DFT results

compound, space group, theory, remark, E_f [eV atom⁻¹]
rhombohedral Fe9 Si5 Y4, "R3m, no. 160", PBE, -, -0.49
hexagonal ordered Ru₂Si₀.₅Ge₀.₅, "P6̄m2, no. 187", optB86b-vdW, doubtful: it includes the strain energy of another functional's geometry, 0.00
monoclinic ordered In₀.₅Al₀.₅Sb, "Cm, no. 8", PBEsol, -, 0.01
tetragonal Bi2 Cd1 Mn1, "P4/nmm, no. 129", MACE-MPA-0 (machine-learned potential), -, 0.21